First-principles data

| compound | case | method | remark | energy of the separated products relative to the separated reactants [eV] | reaction energy before product desorption, relative to the separated reactants [eV] | E_des(product) [eV] |
|---|---|---|---|---|---|---|
| F-covered monoclinic ZrO2(-111), 18.0 F atoms/nm² | ligand transfer F* + GaCl3 → Cl* + GaFCl2, which hands Cl to a top Zr atom (originally bonded to 5 F and 3 O), A = 1.33 nm² per surface cell | r²SCAN+rVV10 | not checked against measurements; other bonds change too; the starting site has a lower form; the surface is metastable, as it has a lower form | 0.75 | -0.61 | 1.36 |